Formula  Symmetry  Case  Functional  Distance from the N atom to its nearest neighbour, Se (charge +1) [Å]  Distance from the N atom to its nearest neighbour, Se (charge 0) [Å]  Distance from the N atom to its nearest neighbour, Zn (charge -1) [Å]
zinc-blende ZnSe  F-43m  interstitial N  hybrid DFT (HSE06)  1.72  1.83  1.87